[HSE06 (partly with r2SCAN force constants) + T-matrix and Boltzmann transport] β-Ga2O3 (C2/m), V on Ga's site, octahedral Ga site, charge +2, no free-carrier scattering, 1e20 defects/cm³ (remark: the same calculation in r2SCAN missed its lab check on dopants that give free carriers; the defect's scattering is probably a little low; the change in the bonds probably reaches beyond the atoms calculated): ⟨τph-def⁻¹⟩ at 1.5 THz (IFC perturbation only) = 9.3 ns⁻¹, ⟨τph-def⁻¹⟩ at 2 THz (IFC perturbation only) = 46 ns⁻¹, ⟨τph-def⁻¹⟩ at 3 THz (IFC perturbation only) = 150 ns⁻¹, ⟨τph-def⁻¹⟩ at 4 THz (IFC perturbation only) = 95 ns⁻¹, ⟨τph-def⁻¹⟩ at 6 THz (IFC perturbation only) = 70 ns⁻¹
[PBEsol (partly with r2SCAN force constants) + T-matrix and Boltzmann transport] 4H-silicon carbide, interstitial Ni (Niᵢ), 4H, defect charge +1, N_unpaired = 1, free carriers ignored, 1e20 cm^-3 defects (remark: the same calculation in r2SCAN missed its lab check on dopants that give free carriers; the defect's scattering is probably a little low; leaves out scattering by the defect's spin or reorientation; rough, as its electronic state depends on the k-points; sensitive to a small gap between the defect's levels): ⟨τph-def⁻¹⟩ at 2 THz (IFC perturbation only) = 0.075 ns⁻¹, ⟨τph-def⁻¹⟩ at 3 THz (IFC perturbation only) = 0.42 ns⁻¹, ⟨τph-def⁻¹⟩ at 4 THz (IFC perturbation only) = 1.5 ns⁻¹, ⟨τph-def⁻¹⟩ at 6 THz (IFC perturbation only) = 12 ns⁻¹, ⟨τph-def⁻¹⟩ at 8 THz (IFC perturbation only) = 74 ns⁻¹, ⟨τph-def⁻¹⟩ at 12 THz (IFC perturbation only) = 110 ns⁻¹